{"compound": "PdAuO₂", "space_group": "#12", "system": "(10-1) slab", "method": "r²SCAN", "work function φ [eV]": 6.14}
{"compound": "Li₂TiSiO₅", "space_group": "#129", "method": "r2SCAN+rVV10", "net magnetization [μ_B/atom]": 0.00}
{"compound": "Hf₃FeN", "space_group": "#63", "system": "(130) slab", "method": "r²SCAN", "remark": "on (130), nearest to Hf", "kinetic barrier to dissociation of surface-bound H₂O with the r2SCAN meta-GGA [eV]": 0.16, "r2SCAN transition-state energy for H₂O dissociation [eV]": -0.697}
{"compound": "LiZrPd₆", "space_group": "#123", "system": "(101) slab", "method": "RPA, on RPBE's structures", "H adsorption energy (RPA) [eV]": -0.67, "RPA adsorption energy of CO [eV]": -1.55, "E_ads(H) − E_ads(CO) (RPA) [eV]": 0.88}
{"compound": "Sr-gehlenite (Sr₂Al₂SiO₇)", "space_group": "#35", "method": "r²SCAN", "theoretical density [g/cm³]": 3.78, "signed distance to the hull of all other phases (positive above) [meV per atom]": 22, "cohesive energy (E_coh) [eV atom⁻¹]": 6.25}
{"compound": "ScZr₃N", "space_group": "#221", "method": "GGA-PBEsol", "computed electronic band gap [eV]": 0.00}
{"compound": "Heusler LiNi₂Ge", "method": "r²SCAN", "volume per atom [Å^3/atom]": 11.1}
{"compound": "La5Ru3Ga2", "space_group": "I213", "system": "(210) surface", "method": "r²SCAN", "remark": "perhaps lowered by a distortion", "surface energy σ [J/m²]": 1.05}
{"compound": "Rb₂Hg₃Se₄", "space_group": "#72", "method": "r2SCAN+rVV10", "theoretical density [g/cm³]": 6.64, "signed distance to the hull of all other phases (positive above) [meV per atom]": -44, "cohesive energy (E_coh) [eV atom⁻¹]": 2.35}
{"compound": "Si₆O₁₁(C₄H₁₀N₂)(OH)₂", "space_group": "#15", "method": "HSE", "ΔE_f [eV atom⁻¹]": -1.58}
{"compound": "Ti₁₁Co₄Ga₉", "space_group": "#65", "system": "(120) slab", "method": "r²SCAN", "surface energy σ [J/m²]": 1.87}
{"compound": "brezinaite (Cr₃S₄)", "system": "(20-1) slab", "method": "r²SCAN", "remark": "on (20−1), next to Cr and S", "kinetic barrier to dissociation of surface-bound H₂ with the r2SCAN meta-GGA [eV]": 1.18, "dissociative adsorption barrier of gas-phase H₂ (r2SCAN) [eV]": 1.029, "E_ads(dissociated H₂, adjacent fragments, r2SCAN) [eV]": 0.77}
{"compound": "KNdO₂", "space_group": "#166", "method": "r²SCAN", "ΔE_f [eV atom⁻¹]": -2.85}
{"compound": "La₂MoO₆", "space_group": "#121", "system": "(103) slab", "method": "r²SCAN", "surface energy σ [J/m²]": 0.56}
{"compound": "perovskite SrIrO3", "space_group": "Pnma", "system": "(001) surface", "method": "r²SCAN", "surface energy σ [J/m²]": 1.32}
{"compound": "Er₄Zr₃O₁₂", "space_group": "#2", "system": "(20-1) slab", "method": "r²SCAN", "surface energy σ [J/m²]": 1.25}
{"compound": "perovskite CdHfO₃", "method": "r²SCAN", "single-particle level of the hole polaron measured from the VBM [eV]": 1.46, "self-trapped hole (STH) binding energy [eV]": 0.481}
{"compound": "ThCu4Al8", "space_group": "I4/mmm", "system": "(100) surface", "method": "r²SCAN", "non-dissociative H₂ adsorption energy with the r2SCAN functional [eV]": -0.17}
{"compound": "GeSb₄Se₈", "space_group": "#216", "method": "HSE", "computed electronic band gap [eV]": 0.88}
{"compound": "Rh2SnAs", "space_group": "P21/c", "system": "(011) surface", "method": "r²SCAN", "surface energy σ [J/m²]": 1.28}
{"compound": "CdAsP", "space_group": "#24", "method": "HSEsol", "ΔE_f [eV atom⁻¹]": -0.12}
{"compound": "LiCu₃Ru₂O₆", "space_group": "#12", "system": "(13-1) slab", "method": "r²SCAN", "surface energy σ [J/m²]": 1.04}
{"compound": "BaPaO3", "space_group": "Pm-3m", "method": "r²SCAN", "K_0 [GPa]": 125}
{"compound": "La₃Si₆N₁₁", "space_group": "#100", "system": "(110) slab", "method": "HSE06, as a correction to r2SCAN+rVV10", "remark": "a learned potential puts a cut that couldn't be used 0.34 J/m² lower", "ionization energy of the lowest-energy surface (HSE06) [eV]": 3.86, "depth of the HSE06 conduction band minimum below the vacuum level [eV]": -0.41}
{"compound": "AgCu₂PTe₄", "space_group": "#121", "system": "(111) slab", "method": "r2SCAN+rVV10", "surface energy σ [J/m²]": 0.47}
{"compound": "ScGa15Te8Se32", "space_group": "I-4", "method": "HSEsol", "computed E_g (with SOC) [eV]": 2.19, "theoretical density [g/cm³]": 5.34, "signed distance to the hull of all other phases (positive above) [meV per atom]": 18}
{"compound": "AgMg₂GaS₄", "space_group": "#121", "system": "(102) slab", "method": "r²SCAN", "non-dissociative H₂ adsorption energy with the r2SCAN functional [eV]": -0.16}
{"compound": "Ca₃MgO₄", "space_group": "#65", "system": "Fe in an interstitial position", "method": "the study of a defect (r2SCAN, against HSE06's band edges)", "defect formation energy at mid-gap under the most favorable growth conditions [eV]": 3.11, "formation energy of the interstitial with the Fermi level at midgap, referenced to the pure element [eV]": 3.11}
{"compound": "Ca₇TiIr₁₆O₄₈", "space_group": "#12", "method": "r²SCAN", "remark": "the magnetic order is undecided", "net magnetization [μ_B/atom]": 0.00}
{"compound": "chalcopyrite AgInSe2", "space_group": "I-42d", "method": "r2SCAN+rVV10", "theoretical density [g/cm³]": 5.73, "cohesive energy (E_coh) [eV atom⁻¹]": 3.30, "experiment": "density = 5.81 g/cm³ (chalcopyrite, X-ray), cohesive energy = 3.122 eV per atom (mass spectrometry)"}
{"compound": "Sc₅S₆", "space_group": "#12", "system": "ion: He, by: interstitial, directions: 1", "method": "a learned potential (on structures that it relaxed and DFT didn't)", "MLFF-predicted migration energy E_m of He_i along the easiest route [eV]": 2.67}
{"compound": "NaRhBi", "space_group": "P4/nmm", "method": "r²SCAN", "volume per atom [Å^3/atom]": 23.1}